{"compound": "FeSN", "space_group": "Pmn21", "method": "rVV10", "remark": "doubtful: it includes the strain energy of another functional's geometry", "enthalpy of mixing ΔH_mix from the Pnnm end members FeN₂ and FeS₂ [meV atom⁻¹]": 138.4}